Relaxed structures from a DFT study of Ge on Ga's site at the perfect basal screw dislocation in GaN (P63mc)

They can include metastable forms and reference structures, such as a clean host or a free molecule. Learned potentials proposed many of the starting structures, and made any amorphous part.

The defect in the dipole's cell (Ga287GeN288, charge +1), relaxed in r2SCAN:
576
Lattice="16.6421 -15.5336 1.5917 16.5744 15.5336 -1.592 0 0 12.7345" pbc="T T T"
N 23.272 7.434 -0.69
Ga 10.366 8.081 -0.627
N 12.207 7.45 -0.475
Ga 21.43 8.095 -0.516
N 21.438 10.043 -0.495
Ga 12.213 10.665 -0.488
N 21.427 4.879 -0.407
Ga 12.219 5.499 -0.417
N 17.739 7.458 -0.408
Ga 15.897 8.092 -0.399
N 15.901 10.041 -0.402
Ga 17.739 10.682 -0.397
Ga 21.399 2.938 -0.266
N 15.905 4.865 -0.314
Ga 17.737 5.511 -0.324
N 17.736 12.631 -0.322
Ga 15.898 13.265 -0.297
N 12.204 2.263 -0.184
N 17.724 2.274 -0.138
Ga 15.889 2.916 -0.146
N 15.928 -0.318 0.136
Ga 17.753 0.327 0.112
N 21.46 -0.306 0.199
Ga 12.239 0.318 0.181
N 3.859 2.276 0.209
Ga 29.747 2.913 0.203
N 17.767 -2.902 0.325
Ga 15.927 -2.268 0.3
Ga 23.273 0.321 0.291
N 12.244 -2.918 0.39
Ga 21.463 -2.272 0.418
N 10.429 -0.323 0.378
N 26.003 2.245 0.374
Ga 10.412 -2.266 0.533
N 23.3 -2.892 0.627
Ga 7.609 2.904 0.562
N 7.612 4.854 0.612
Ga 26.054 5.503 0.644
N 10.402 -5.5 0.654
Ga 23.308 -4.853 0.655
N 27.014 -5.498 0.939
Ga 6.7 -4.843 0.939
Ga 24.202 8.091 0.886
N 6.691 -2.892 0.965
Ga 24.233 2.91 1.028
N 24.222 4.854 0.984
Ga 9.443 5.489 0.965
N 9.431 7.444 0.951
Ga 27.026 -2.275 1.059
N 20.502 7.462 1.09
Ga 13.135 8.085 1.124
N 13.139 10.034 1.109
Ga 20.505 10.682 1.114
N 28.856 -2.919 1.203
Ga 4.854 -2.268 1.176
N 27.041 -0.327 1.21
N 9.392 2.249 1.243
N 13.147 4.86 1.198
Ga 20.495 5.518 1.191
N 14.976 7.453 1.192
Ga 18.66 8.098 1.177
N 18.665 10.046 1.186
Ga 14.977 10.674 1.192
Ga 6.644 0.353 1.319
N 18.665 4.872 1.272
Ga 14.981 5.503 1.264
N 14.977 12.624 1.279
Ga 18.659 13.269 1.278
N 4.837 -0.318 1.392
Ga 28.855 0.315 1.414
N 20.485 2.278 1.367
Ga 13.134 2.912 1.398
Ga 18.649 2.922 1.427
N 32.536 -0.318 1.457
Ga 1.149 0.328 1.482
N 14.969 2.27 1.46
N 14.999 -13.264 1.727
N 18.691 -0.314 1.726
Ga 14.998 0.322 1.71
Ga 20.511 0.34 1.742
Ga 18.679 -12.611 1.754
N 13.175 -0.323 1.787
N 28.813 2.261 1.785
Ga 4.793 2.927 1.842
N 18.696 -10.661 1.914
Ga 15.018 -10.03 1.925
N 15.007 -2.909 1.907
Ga 18.691 -2.267 1.907
N 13.179 -10.675 1.993
Ga 20.534 -10.021 2
N 15.007 -8.08 1.995
Ga 18.694 -7.439 2.01
N 18.697 -5.487 2
Ga 15.008 -4.857 1.995
N 20.531 -2.899 2.009
Ga 13.169 -2.271 1.955
N 24.299 -0.315 2.014
Ga 9.445 0.321 1.96
N 6.589 2.244 2.026
Ga 26.994 2.909 1.964
N 20.533 -8.072 2.095
Ga 13.169 -7.444 2.065
N 13.17 -5.498 2.077
Ga 20.537 -4.856 2.072
N 9.464 -8.087 2.24
N 9.463 -2.906 2.167
Ga 24.251 -2.267 2.229
N 26.996 4.851 2.19
Ga 6.663 5.489 2.193
Ga 24.236 -7.451 2.301
N 24.243 -5.492 2.268
Ga 9.472 -4.853 2.26
N 7.633 -5.493 2.508
Ga 26.082 -4.862 2.518
Ga 7.64 -2.253 2.547
N 23.269 7.445 2.497
N 26.073 -2.907 2.608
N 10.388 4.851 2.597
Ga 23.268 5.497 2.588
Ga 10.366 8.08 2.557
N 23.201 2.24 2.721
N 12.207 7.45 2.709
Ga 21.43 8.097 2.668
N 21.436 10.046 2.689
Ga 12.212 10.665 2.696
N 3.923 -2.901 2.767
Ga 29.783 -2.276 2.822
N 7.687 -0.311 2.758
Ga 26.062 0.313 2.812
Ga 10.377 2.908 2.833
N 21.43 4.878 2.777
Ga 12.219 5.499 2.766
N 17.74 7.458 2.775
Ga 15.898 8.091 2.784
N 15.902 10.041 2.782
Ga 17.739 10.681 2.787
Ga 21.402 2.93 2.928
N 15.906 4.864 2.869
Ga 17.738 5.509 2.859
N 17.736 12.631 2.862
Ga 15.898 13.265 2.887
N 2.077 -0.315 3.049
N 29.785 -0.325 2.99
Ga 3.901 0.341 3.033
N 12.205 2.263 3
N 17.73 2.274 3.041
Ga 15.893 2.915 3.035
Ga 31.611 0.321 3.067
N 17.756 -13.259 3.324
Ga 15.927 -12.619 3.335
N 15.93 -0.317 3.318
Ga 17.756 0.327 3.293
N 21.45 -0.318 3.382
Ga 12.239 0.318 3.364
N 3.859 2.276 3.393
Ga 29.748 2.912 3.386
N 15.937 -10.669 3.503
Ga 17.774 -10.025 3.512
N 17.768 -2.902 3.506
Ga 15.928 -2.268 3.482
Ga 23.254 0.343 3.455
N 26 2.243 3.546
N 21.462 -10.656 3.593
Ga 12.256 -10.031 3.61
N 17.77 -8.075 3.594
Ga 15.931 -7.442 3.587
N 15.932 -5.492 3.588
Ga 17.771 -4.854 3.582
N 12.245 -2.917 3.574
Ga 21.461 -2.274 3.601
N 10.429 -0.323 3.561
N 12.239 -8.083 3.663
Ga 21.464 -7.444 3.702
N 21.469 -5.489 3.68
Ga 12.244 -4.862 3.675
Ga 10.412 -2.266 3.717
Ga 7.609 2.904 3.746
Ga 10.401 -7.444 3.817
N 10.403 -5.497 3.839
Ga 23.308 -4.853 3.838
N 23.299 -2.894 3.81
N 7.612 4.854 3.795
Ga 26.053 5.495 3.82
N 23.302 -8.089 3.872
N 27.014 -5.499 4.123
Ga 6.7 -4.844 4.123
N 6.691 -2.892 4.149
Ga 9.443 5.489 4.148
N 9.431 7.444 4.135
Ga 24.203 8.092 4.067
Ga 27.025 -2.276 4.241
Ga 24.22 2.905 4.189
N 24.22 4.851 4.165
N 20.502 7.462 4.274
Ga 13.135 8.084 4.308
N 13.139 10.034 4.293
Ga 20.504 10.683 4.297
N 28.856 -2.92 4.387
Ga 4.854 -2.268 4.359
N 27.041 -0.328 4.394
N 9.392 2.249 4.427
N 13.148 4.859 4.382
Ga 14.982 5.502 4.448
Ga 20.497 5.516 4.37
N 14.977 7.453 4.376
Ga 18.66 8.097 4.36
N 18.665 10.046 4.37
Ga 14.977 10.674 4.375
Ga 6.644 0.352 4.503
N 18.665 4.872 4.457
N 14.976 12.624 4.463
Ga 18.659 13.269 4.462
N 4.838 -0.318 4.575
N 32.535 -0.318 4.643
Ga 28.853 0.313 4.596
N 14.972 2.27 4.643
N 20.473 2.274 4.56
Ga 13.136 2.912 4.581
Ga 18.645 2.922 4.612
Ga 1.149 0.328 4.667
N 15.001 -13.265 4.913
Ga 18.678 -12.612 4.939
N 18.686 -0.316 4.91
Ga 14.999 0.322 4.893
Ga 20.507 0.337 4.923
N 13.176 -0.322 4.971
N 28.81 2.259 4.969
Ga 4.794 2.927 5.025
N 18.696 -10.661 5.098
Ga 15.017 -10.03 5.109
N 15.008 -2.909 5.09
Ga 13.17 -2.271 5.139
Ga 18.69 -2.268 5.09
Ga 9.445 0.321 5.144
Ga 26.991 2.908 5.133
N 13.179 -10.676 5.177
Ga 20.534 -10.021 5.184
N 15.007 -8.081 5.179
Ga 13.169 -7.445 5.248
Ga 18.694 -7.44 5.193
N 18.696 -5.488 5.183
Ga 15.008 -4.858 5.178
N 20.529 -2.902 5.192
N 24.297 -0.315 5.198
N 6.589 2.244 5.21
N 20.533 -8.072 5.279
N 13.17 -5.499 5.261
Ga 20.536 -4.857 5.255
N 9.464 -8.09 5.422
Ga 9.472 -4.852 5.444
N 9.463 -2.905 5.35
Ga 24.249 -2.265 5.41
N 26.994 4.848 5.372
Ga 6.663 5.489 5.377
Ga 24.236 -7.451 5.485
N 24.242 -5.493 5.452
N 7.634 -5.491 5.692
Ga 26.081 -4.862 5.701
Ga 7.64 -2.253 5.731
N 23.269 7.445 5.681
Ga 10.366 8.081 5.74
N 26.071 -2.908 5.791
N 10.388 4.851 5.781
Ga 23.267 5.497 5.76
N 7.687 -0.311 5.942
N 23.192 2.235 5.929
Ga 12.219 5.499 5.95
N 12.207 7.45 5.892
Ga 21.43 8.097 5.85
N 21.436 10.046 5.873
Ga 12.212 10.665 5.879
N 3.923 -2.9 5.951
Ga 29.782 -2.276 6.005
Ga 26.055 0.306 5.987
Ga 10.378 2.908 6.016
N 21.431 4.876 5.961
Ga 17.739 5.509 6.042
N 17.74 7.457 5.96
Ga 15.898 8.091 5.968
N 15.902 10.041 5.966
Ga 17.74 10.681 5.971
N 17.736 12.631 6.046
Ga 21.397 2.929 6.114
N 15.906 4.864 6.053
Ga 15.898 13.265 6.07
N 2.077 -0.315 6.233
N 29.781 -0.324 6.175
Ga 3.902 0.341 6.216
N 12.205 2.263 6.183
N 17.729 2.273 6.229
Ga 15.893 2.915 6.221
Ga 31.609 0.32 6.252
N 17.755 -13.259 6.509
Ga 15.925 -12.619 6.521
N 15.928 -0.318 6.503
Ga 12.24 0.318 6.548
Ga 17.754 0.326 6.476
N 21.444 -0.322 6.566
Ga 23.247 0.34 6.631
N 3.859 2.276 6.577
Ga 29.74 2.909 6.571
N 15.936 -10.67 6.688
Ga 17.774 -10.026 6.696
N 17.767 -2.903 6.69
Ga 15.927 -2.268 6.666
N 10.43 -0.323 6.745
N 26.001 2.244 6.736
N 21.462 -10.656 6.777
Ga 12.255 -10.033 6.791
N 12.239 -8.085 6.847
N 17.77 -8.076 6.778
Ga 15.931 -7.442 6.77
N 15.932 -5.493 6.772
Ga 17.77 -4.855 6.766
N 12.245 -2.918 6.757
Ga 21.458 -2.277 6.783
Ga 21.464 -7.444 6.885
N 21.469 -5.489 6.864
Ga 12.244 -4.863 6.858
Ga 10.413 -2.266 6.9
Ga 7.609 2.904 6.93
Ga 10.401 -7.446 6.997
N 10.403 -5.498 7.023
Ga 23.307 -4.853 7.021
N 23.298 -2.893 6.992
N 7.612 4.854 6.979
Ga 26.057 5.499 6.998
N 23.302 -8.089 7.055
N 27.013 -5.498 7.307
Ga 6.7 -4.844 7.306
N 6.691 -2.892 7.333
Ga 24.235 2.922 7.344
N 24.222 4.856 7.348
Ga 9.443 5.49 7.332
N 9.431 7.444 7.318
Ga 24.203 8.089 7.251
Ga 27.023 -2.279 7.422
Ga 4.855 -2.268 7.543
N 20.503 7.461 7.458
Ga 13.135 8.085 7.491
Ga 18.66 8.097 7.544
N 13.139 10.035 7.477
Ga 20.505 10.682 7.481
N 28.854 -2.919 7.571
N 27.032 -0.327 7.576
N 9.393 2.249 7.61
N 13.147 4.86 7.566
N 18.667 4.869 7.641
Ga 14.981 5.503 7.631
Ga 20.496 5.516 7.551
N 14.976 7.453 7.56
N 18.666 10.046 7.554
Ga 14.977 10.674 7.559
N 14.976 12.624 7.646
Ga 18.66 13.269 7.646
Ga 6.644 0.352 7.686
N 4.838 -0.318 7.759
N 32.536 -0.318 7.825
Ga 1.149 0.328 7.85
Ga 28.848 0.31 7.781
N 14.97 2.27 7.826
N 20.48 2.271 7.753
Ga 13.135 2.912 7.765
Ga 18.645 2.92 7.799
N 14.995 -13.265 8.099
Ga 18.679 -12.612 8.122
N 18.685 -0.317 8.095
Ga 14.998 0.322 8.077
Ga 20.504 0.331 8.107
N 13.176 -0.323 8.155
N 28.793 2.258 8.163
Ga 4.794 2.927 8.209
N 18.696 -10.661 8.282
Ga 15.016 -10.031 8.292
N 15.007 -2.909 8.274
Ga 13.169 -2.271 8.322
Ga 18.688 -2.27 8.274
Ga 9.445 0.321 8.328
Ga 26.98 2.913 8.315
N 13.176 -10.679 8.362
Ga 20.534 -10.021 8.367
N 15.006 -8.082 8.363
Ga 13.168 -7.446 8.431
Ga 18.694 -7.44 8.377
N 13.17 -5.499 8.445
N 18.696 -5.488 8.367
Ga 15.008 -4.858 8.362
Ga 20.536 -4.858 8.438
N 20.528 -2.903 8.376
N 24.281 -0.307 8.391
N 6.59 2.244 8.393
N 20.533 -8.071 8.463
N 9.463 -2.906 8.534
N 9.465 -8.091 8.605
N 24.242 -5.491 8.636
Ga 9.472 -4.853 8.627
Ga 24.244 -2.269 8.592
N 26.99 4.843 8.556
Ga 6.663 5.49 8.56
Ga 24.236 -7.45 8.668
N 7.633 -5.495 8.877
Ga 26.08 -4.86 8.885
Ga 7.641 -2.253 8.914
Ga 23.259 5.493 8.934
N 23.271 7.434 8.869
Ga 10.366 8.082 8.923
N 26.069 -2.902 8.975
N 10.388 4.851 8.964
Ga 21.429 8.096 9.035
N 3.923 -2.901 9.135
N 7.687 -0.311 9.126
N 21.431 4.874 9.146
Ga 12.219 5.499 9.133
N 12.207 7.451 9.076
N 17.739 7.458 9.143
N 15.902 10.041 9.149
N 21.438 10.043 9.056
Ga 12.212 10.667 9.063
Ga 29.782 -2.275 9.189
Ga 26.037 0.28 9.169
N 23.206 2.257 9.172
Ga 10.377 2.908 9.2
N 15.905 4.864 9.237
Ga 17.737 5.51 9.225
Ga 15.897 8.092 9.151
Ga 17.739 10.682 9.154
N 17.736 12.631 9.229
Ga 21.377 2.93 9.31
Ga 15.898 13.266 9.254
N 2.077 -0.315 9.416
N 29.782 -0.323 9.356
Ga 3.902 0.341 9.4
Ga 31.61 0.321 9.434
N 12.205 2.263 9.366
N 17.726 2.273 9.412
Ga 15.89 2.915 9.404
N 17.755 -13.259 9.692
Ga 15.925 -12.618 9.703
N 15.928 -0.318 9.687
Ga 12.24 0.318 9.731
Ga 17.753 0.326 9.661
N 21.44 -0.322 9.753
N 3.859 2.276 9.76
Ga 29.743 2.915 9.756
N 15.936 -10.669 9.871
Ga 17.774 -10.025 9.879
Ga 17.771 -4.855 9.95
N 12.245 -2.918 9.941
N 17.767 -2.903 9.875
Ga 15.927 -2.268 9.85
N 10.429 -0.323 9.928
Ga 23.246 0.303 9.854
N 21.463 -10.656 9.961
Ga 12.258 -10.033 9.975
N 12.236 -8.087 10.031
N 17.77 -8.075 9.962
Ga 15.931 -7.442 9.953
N 15.932 -5.493 9.955
N 21.468 -5.487 10.048
Ga 12.244 -4.863 10.041
Ga 21.455 -2.281 9.969
N 25.933 2.28 9.975
Ga 21.464 -7.443 10.069
Ga 10.412 -2.266 10.084
Ga 7.609 2.905 10.113
N 23.302 -8.088 10.239
Ga 10.399 -7.447 10.182
N 10.402 -5.501 10.207
Ga 23.307 -4.853 10.206
N 23.297 -2.891 10.178
N 7.612 4.854 10.162
Ga 26.071 5.491 10.185
Ga 24.201 8.093 10.436
N 27.013 -5.497 10.489
Ga 6.7 -4.843 10.49
N 6.691 -2.892 10.516
N 24.216 4.797 10.537
Ga 9.443 5.49 10.515
N 9.431 7.444 10.501
Ga 27.024 -2.272 10.607
Ge 24.208 2.905 10.56
N 20.501 7.463 10.641
Ga 4.854 -2.268 10.727
N 13.147 4.86 10.749
Ga 20.493 5.521 10.737
N 14.976 7.453 10.743
Ga 13.135 8.086 10.675
Ga 18.658 8.098 10.728
N 13.139 10.036 10.66
N 18.665 10.046 10.737
Ga 14.977 10.675 10.742
Ga 20.505 10.682 10.665
N 28.853 -2.915 10.754
N 27.032 -0.311 10.751
N 9.393 2.249 10.794
N 18.665 4.871 10.824
Ga 14.981 5.503 10.815
N 14.976 12.625 10.829
Ga 18.66 13.269 10.829
N 4.838 -0.318 10.943
Ga 6.644 0.353 10.87
N 20.465 2.273 10.934
Ga 13.134 2.912 10.949
N 32.536 -0.318 11.008
Ga 1.15 0.329 11.033
Ga 28.853 0.317 10.961
N 14.969 2.27 11.011
Ga 18.635 2.923 10.984
N 14.996 -13.264 11.28
Ga 18.68 -12.611 11.305
N 13.175 -0.323 11.338
N 18.685 -0.316 11.281
Ga 14.998 0.322 11.261
Ga 20.503 0.336 11.296
N 28.799 2.263 11.334
Ga 4.794 2.927 11.392
N 13.177 -10.674 11.545
N 18.696 -10.661 11.465
Ga 15.017 -10.029 11.476
N 15.006 -8.081 11.546
Ga 15.008 -4.858 11.545
N 15.007 -2.909 11.458
Ga 13.169 -2.271 11.506
Ga 18.687 -2.268 11.459
Ga 9.445 0.321 11.511
Ga 26.995 2.924 11.544
Ga 20.534 -10.021 11.551
N 20.533 -8.071 11.647
Ga 13.169 -7.445 11.614
Ga 18.694 -7.439 11.561
N 13.17 -5.499 11.627
N 18.697 -5.487 11.551
Ga 20.536 -4.856 11.625
N 20.529 -2.899 11.564
N 24.298 -0.316 11.569
N 6.589 2.244 11.577
N 9.463 -2.905 11.718
N 26.993 4.86 11.745
Ga 6.663 5.489 11.744
N 9.458 -8.102 11.79
N 24.243 -5.491 11.819
Ga 9.472 -4.852 11.811
Ga 24.252 -2.271 11.78
Ga 24.236 -7.45 11.852
N 7.634 -5.494 12.06
Ga 26.082 -4.86 12.069
Ga 7.64 -2.252 12.098
N 10.388 4.851 12.148
N 26.075 -2.903 12.158
N 23.245 2.286 12.226
Ga 23.259 5.494 12.156
N 3.923 -2.901 12.318
N 7.687 -0.31 12.309
Ga 29.782 -2.274 12.373
Ga 26.065 0.315 12.366
Ga 10.377 2.908 12.384
N 29.782 -0.322 12.537
N 2.077 -0.315 12.599
Ga 3.902 0.341 12.583
Ga 31.611 0.321 12.617
N 17.756 -13.259 12.875
Ga 15.927 -12.618 12.885
N 15.936 -10.669 13.054
N 21.462 -10.656 13.144
Ga 17.774 -10.025 13.063
N 17.77 -8.075 13.145
Ga 15.931 -7.441 13.137
N 15.932 -5.492 13.139
Ga 17.771 -4.854 13.134
Ga 12.26 -10.027 13.162
N 12.238 -8.082 13.214
N 21.469 -5.488 13.231
Ga 12.244 -4.863 13.225
Ga 21.465 -7.443 13.253
N 23.302 -8.089 13.422
Ga 10.399 -7.448 13.368
